Task: estimate the r²SCAN+rVV10 result for C12H6F2N2O4Zn (space group Fdd2).
Answer: absolute value of eQV_zz/h at the nitrogen nucleus 3.45 MHz, highest N NQR frequency 2.73 MHz, principal component of the electric field gradient at the fluorine site 27.8 ×10²¹ V/m² and asymmetry parameter of the electric field gradient at F 0.18

Q: What does r²SCAN+rVV10 give for CsLiHfSe3 (space group P21/m)?
A: The absolute value of eQV_zz/h at the lithium nucleus is 0.022 MHz, the highest Li NQR frequency is 0.012 MHz, the principal component of the electric field gradient at the hafnium site is -9.83 ×10²¹ V/m², the asymmetry parameter of the electric field gradient at Hf is 0.34, the absolute value of eQV_zz/h at the hafnium nucleus is 801 MHz and the highest Hf NQR frequency is 170 MHz.

Task: estimate the r²SCAN+U result for MoZrSr2O6 (space group P21/c).
Answer: absolute value of eQV_zz/h at the zirconium nucleus 22.7 MHz, highest Zr NQR frequency 6.54 MHz, principal component of the electric field gradient at the molybdenum site -12.0 ×10²¹ V/m², asymmetry parameter of the electric field gradient at Mo 0.15, absolute value of eQV_zz/h at the molybdenum nucleus 6.39 MHz and highest Mo NQR frequency 1.91 MHz

Q: What does DFT (r2SCAN) give for Au6Zn2Ga (space group C2/m)?
A: The absolute value of eQV_zz/h at the gallium nucleus is 32.6 MHz and the highest Ga NQR frequency is 16.6 MHz.

Q: What does DFT (r2SCAN) give for InAu10Ba (space group Pmmm)?
A: The absolute value of eQV_zz/h at the indium nucleus is 307 MHz and the highest In NQR frequency is 49.9 MHz.

Task: estimate the DFT (r2SCAN) result for Mo2BaRb2O8 (space group R-3m).
Answer: absolute value of eQV_zz/h at the barium nucleus 114 MHz, highest Ba NQR frequency 57.2 MHz, principal component of the electric field gradient at the molybdenum site 2.45 ×10²¹ V/m², asymmetry parameter of the electric field gradient at Mo 0.00, absolute value of eQV_zz/h at the molybdenum nucleus 1.30 MHz and highest Mo NQR frequency 0.390 MHz

Q: What does DFT (r2SCAN) give for TaCu3Zn2 (space group P4/mmm)?
A: The absolute value of eQV_zz/h at the zinc nucleus is 1.43 MHz and the highest Zn NQR frequency is 0.429 MHz.

Task: estimate the r²SCAN+rVV10 result for TiCoTe2 (space group Cmce).
Answer: absolute value of eQV_zz/h at the titanium nucleus 27.5 MHz and highest Ti NQR frequency 5.89 MHz

Q: What does DFT (r2SCAN) give for Rh5V2Ti (space group Pbam)?
A: The absolute value of eQV_zz/h at the vanadium nucleus is 0.818 MHz and the highest V NQR frequency is 0.171 MHz.

Q: What does DFT (r2SCAN) give for InTi2HfC (space group P4/mmm)?
A: The absolute value of eQV_zz/h at the titanium nucleus is 68.6 MHz, the highest Ti NQR frequency is 14.7 MHz, the principal component of the electric field gradient at the indium site is 3.46 ×10²¹ V/m², the asymmetry parameter of the electric field gradient at In is 0.03, the absolute value of eQV_zz/h at the indium nucleus is 64.6 MHz and the highest In NQR frequency is 10.8 MHz.

Q: What does DFT (r2SCAN) give for NbNi3Pd2 (space group Cmmm)?
A: The absolute value of eQV_zz/h at the palladium nucleus is 79.7 MHz and the highest Pd NQR frequency is 23.9 MHz.

Q: What does DFT (r2SCAN) give for ZnCu4Ti2 (space group Immm)?
A: The absolute value of eQV_zz/h at the zinc nucleus is 11.8 MHz and the highest Zn NQR frequency is 3.22 MHz.